NH adlayer on the Al-terminated Ni2Al3 (10-11) facet, lateral cell area: 1.21 nm² | optB88-vdW//rev-vdW-DF2 (remark: not checked against measurements) | average formation energy per adsorbate at a coverage of 0.8 nm⁻², relative to gas-phase NH3 and H2: -1.37 eV | average formation energy per adsorbate at a coverage of 2.5 nm⁻², relative to gas-phase NH3 and H2: -1.39 eV | average formation energy per adsorbate at a coverage of 4.1 nm⁻², relative to gas-phase NH3 and H2: -1.36 eV